Simulation summary

- 1-methoxy-2-methyl-2-propanol adsorbed on hydroxylated α-Al2O3(0001), with 15.3 bridging OH per nm², coverage 0.73 per nm², intact: r²SCAN+rVV10 minimum H···O distance of the O–H···O hydrogen bonds donated by the adsorbate 1.69 angstrom, maximum adsorption-induced O–H bond length change 0.026 angstrom, maximum adsorption-induced C–O bond length change 0.011 angstrom
- tBuNH2 adsorbed on α-cristobalite SiO2(101) with 2.4 OSiMe3 and 2.4 OH per nm², coverage 0.61 per nm², intact: r²SCAN+rVV10 (remark: distant slab atoms move, so it may depend on the cell's size; one of several forms of this termination) closest H···N hydrogen-bonding contact, surface O-H as donor 1.61 angstrom, largest Δd(C-C) on adsorption -0.013 angstrom
- NEt3 adsorbed on amorphous Si3N4 with 4.3 NH2 and 4.3 NH per nm², coverage 0.86 per nm², intact: r²SCAN+rVV10 (remark: one small patch, and a learned potential made the glass; the surface is metastable, as it has a lower form) minimum H-bond length, surface N-H···N (H···acceptor distance) 2.06 angstrom, maximum adsorption-induced C–H bond length change -0.013 angstrom
- iPrOH adsorbed on TiN(111), with a full layer of NH in the places of the next N, coverage 1.08 per nm², intact: r²SCAN+rVV10 (remark: an idealized termination) shortest H-bond distance r(H···N), adsorbate O-H donor 2.33 angstrom, maximum adsorption-induced O–H bond length change 0.011 angstrom, largest Δd(C-C) on adsorption 0.010 angstrom